ωB97X-D3(BJ) predicts that gaseous BHF⁺ (singlet, cation of: fluorohydridoboron) has a stockholder (Hirshfeld) charge on B of 0.80 e, a stockholder (Hirshfeld) charge on H of 0.13 e and a stockholder (Hirshfeld) charge on F of 0.08 e. ωB97X-D3(BJ) predicts that gaseous BMe3(NMe3) (name: trimethyl(trimethylamine)boron) has a stockholder (Hirshfeld) charge on B of 0.05 e, a Hirshfeld charge on each CH3 ligand of -0.15 e and a Hirshfeld charge on the trimethylamine ligand of 0.39 e. ωB97X-D3(BJ) predicts that gaseous BCl(OH)2⁺ (doublet, cation of: chlorodihydroxyborane) has a stockholder (Hirshfeld) charge on B of 0.40 e, a stockholder (Hirshfeld) charge on Cl of 0.50 e, a Hirshfeld partial charge of each hydroxide ligand of 0.05 e, a Hirshfeld spin on B of 0.02, a Hirshfeld spin on Cl of 0.94 and a spin population of each hydroxido ligand (Hirshfeld) of 0.02. ωB97X-D3(BJ) gives gaseous BMe2 (name: dimethylboron) a stockholder (Hirshfeld) charge on B of 0.11 e, a Hirshfeld charge on each CH3 ligand of -0.05 e, a Hirshfeld spin on B of 0.75 and a Hirshfeld spin on each CH₃ ligand of 0.13. ωB97X-D3(BJ) gives gaseous BFCl2 (name: dichlorofluoroborane) a stockholder (Hirshfeld) charge on B of 0.25 e, a stockholder (Hirshfeld) charge on F of -0.13 e and a net charge on each Cl atom from Hirshfeld population analysis of -0.06 e. ωB97X-D3(BJ) gives gaseous B(tBu)Cl2⁺ (doublet, cation of: (tert-butyl)dichloroborane) a stockholder (Hirshfeld) charge on B of 0.24 e, a Hirshfeld (stockholder) charge of the tertiary butyl group of 0.53 e, a net charge on each Cl atom from Hirshfeld population analysis of 0.11 e, a Hirshfeld spin on B of 0.20, a Hirshfeld spin population on the tert-butyl ligand of 0.63 and a Hirshfeld ρs per Cl atom of 0.09. ωB97X-D3(BJ) gives gaseous B(CH2tBu)Cl2 (name: dichloro(neopentyl)borane) a stockholder (Hirshfeld) charge on B of 0.17 e, a Hirshfeld charge on the neopentyl ligand of -0.02 e and a net charge on each Cl atom from Hirshfeld population analysis of -0.07 e. ωB97X-D3(BJ) predicts that gaseous BMeI⁺ (singlet, cation of: iodo(methyl)boron) has a stockholder (Hirshfeld) charge on B of 0.36 e, a net Hirshfeld charge on the Me ligand of 0.22 e and a stockholder (Hirshfeld) charge on I of 0.42 e. ωB97X-D3(BJ) gives gaseous BH2(SiH3)⁻ (doublet, anion of: (silyl)borane) a stockholder (Hirshfeld) charge on B of -0.34 e, a Hirshfeld partial charge of each terminal H ligand at the B center of -0.14 e, a Hirshfeld (stockholder) charge q on the silyl ligand of -0.39 e, a Hirshfeld spin on B of 0.64, a spin population (Hirshfeld) of each terminal hydrogen attached to the central boron of 0.05 and a spin population on the SiH3 fragment from Hirshfeld analysis of 0.26. ωB97X-D3(BJ) gives gaseous BCl(OEt)⁻ (singlet, in loosely held pieces, anion of: chloro(ethoxo)boron) a stockholder (Hirshfeld) charge on B of -0.10 e and a stockholder (Hirshfeld) charge on Cl of -0.80 e. ωB97X-D3(BJ) gives gaseous BH2(NHtBu)⁺ (doublet, cation of: (tert-butylamino)borane) a stockholder (Hirshfeld) charge on B of 0.30 e, a Hirshfeld partial charge of each terminal H ligand at the B center of 0.01 e, a Hirshfeld charge on the tert-butylamido ligand of 0.69 e, a Hirshfeld spin on B of 0.07, a spin population (Hirshfeld) of each terminal hydrogen attached to the central boron of 0.04 and a Hirshfeld spin population on the tert-butylamido ligand of 0.84. ωB97X-D3(BJ) predicts that gaseous BMe3(AsH3)⁺ (doublet, cation of: (arsine)trimethylboron) has a stockholder (Hirshfeld) charge on B of 0.12 e, a lowest net Hirshfeld charge of an individual CH₃ ligand of 0.02 e, a highest Hirshfeld charge on any one methyl ligand of 0.28 e, a Hirshfeld charge on the arsine ligand of 0.57 e, a Hirshfeld spin on B of 0.16 and a minimum Hirshfeld spin population of an individual coordinated methyl group of 0.07. ωB97X-D3(BJ) predicts that gaseous B(NH3)⁻ (singlet, in loosely held pieces, anion of: ammineboron) has a stockholder (Hirshfeld) charge on B of -0.47 e. ωB97X-D3(BJ) predicts that gaseous B(CF3)3⁺ (doublet, rearranged, cation of: tris(trifluoromethyl)borane) (remark: the ion is at best metastable) has a stockholder (Hirshfeld) charge on B of 0.16 e and a Hirshfeld spin on B of 0.16. ωB97X-D3(BJ) gives gaseous BMe(NMe2)⁺ (singlet, cation of: (dimethylamido)(methyl)boron) a stockholder (Hirshfeld) charge on B of 0.44 e, a net Hirshfeld charge on the Me ligand of 0.18 e and a Hirshfeld charge on the NMe2 ligand of 0.37 e. ωB97X-D3(BJ) predicts that gaseous BMeBr⁻ (singlet, anion of: bromo(methyl)boron) has a stockholder (Hirshfeld) charge on B of -0.35 e, a net Hirshfeld charge on the Me ligand of -0.26 e and a stockholder (Hirshfeld) charge on Br of -0.39 e. ωB97X-D3(BJ) gives gaseous B(OH)2⁻ (singlet, anion of: dihydroxoboron) a stockholder (Hirshfeld) charge on B of -0.47 e and a Hirshfeld partial charge of each hydroxide ligand of -0.26 e. ωB97X-D3(BJ) predicts that gaseous BMe2(OMe)⁺ (doublet, cation of: methoxydimethylborane) has a stockholder (Hirshfeld) charge on B of 0.34 e, a lowest net Hirshfeld charge of an individual CH₃ ligand of 0.19 e, a highest Hirshfeld charge on any one methyl ligand of 0.28 e, a Hirshfeld (stockholder) charge of coordinated methoxide of 0.19 e, a Hirshfeld spin on B of 0.15 and a minimum Hirshfeld spin population of an individual coordinated methyl group of 0.23. ωB97X-D3(BJ) gives gaseous BHMe2⁺ (doublet, cation of: dimethylborane) a stockholder (Hirshfeld) charge on B of 0.35 e, a Hirshfeld charge on the terminal H atom bonded to the central B of 0.10 e, a lowest net Hirshfeld charge of an individual CH₃ ligand of 0.16 e, a highest Hirshfeld charge on any one methyl ligand of 0.38 e, a Hirshfeld spin on B of 0.26 and a Hirshfeld ρs of the terminal H at the central B of 0.20. ωB97X-D3(BJ) predicts that gaseous BH(OH)2 (name: dihydroxyborane) has a stockholder (Hirshfeld) charge on B of 0.24 e, a Hirshfeld charge on the terminal H atom bonded to the central B of -0.06 e, an algebraically smallest sum of Hirshfeld atomic charges over one hydroxo ligand of -0.10 e and a highest sum of O and H Hirshfeld charges within one hydroxo ligand of -0.09 e. ωB97X-D3(BJ) predicts that gaseous BH2(OSiMe3)⁺ (doublet, cation of: (trimethylsiloxy)borane) has a stockholder (Hirshfeld) charge on B of 0.28 e, a Hirshfeld partial charge of each terminal H ligand at the B center of -0.03 e, a Hirshfeld charge on the trimethylsiloxo ligand of 0.78 e, a Hirshfeld spin on B of 0.01, a spin population (Hirshfeld) of each terminal hydrogen attached to the central boron of 0.01 and a Hirshfeld spin population on the trimethylsiloxo ligand of 0.98. ωB97X-D3(BJ) gives gaseous BCl(OiPr)⁺ (singlet, cation of: chloro(isopropoxo)boron) a stockholder (Hirshfeld) charge on B of 0.47 e, a stockholder (Hirshfeld) charge on Cl of 0.20 e and an OiPr Hirshfeld charge of 0.33 e. ωB97X-D3(BJ) predicts that gaseous BCl3 (name: boron trichloride) has a stockholder (Hirshfeld) charge on B of 0.16 e and a net charge on each Cl atom from Hirshfeld population analysis of -0.05 e.